With DFT (LDA), we obtain for Al5P2As2Sb in R3m a hole mass (harmonic mean over directions) of 0.298 m_e.

Calculations on SnSiGe2 in Pmm2 with HSEsol (remark: doubtful: the gap is so narrow that the bands may be crossed or inverted) yield a theoretical smallest direct gap of 0.427 eV.

With DFT-PBE, we obtain for B1 RbBr a lattice constant a of 7.022 Å, a density of 3.173 g/cm³ and a mean distance to the nearest neighbour of 3.511 Å. Measurements on it find a = 6.85 Å (rock-salt, 298 K) and a density of 3.359 g/cm³ (rock salt, single crystal, 295 K, X-ray density).

With DFT-PBEsol, we obtain for IrAgCuAl9 in P4mm (under biaxial strain of +2.25% in the (001) plane, other dimensions fixed) (remark: doubtful) an energy relative to the unstrained cell of 11.27 meV/atom.

Calculations on Co2TiWO8 in Amm2 (using the Co2ZrWO8 cell parameters) with DFT-HSE06 yield a theoretical band gap of 2.55 eV.

Calculations on LaLuO3 in Pnma ((010) in-plane biaxial strain of +1.6%) with HSE06@PBE yield a theoretical smallest direct gap of 7.387 eV. Experiment gives unstrained LaLuO3 (perovskite, Pnma) an optical gap of 5.6 eV.

With DFT-PBEsol, we obtain for CdF2 in P42/mnm ((001) in-plane biaxial strain of -2.4%) a strain normal to the (001) plane of 2.472 %.

With DFT-PBE, we obtain for PdCoGe2 in Pmm2 a density of states at the Fermi level of 0.641 states/eV per atom, a mean Fermi velocity of 2.874 10⁵ m/s, a spin polarisation near the Fermi level of -56.92 % and a largest spin moment on one atom of 0.312 μB.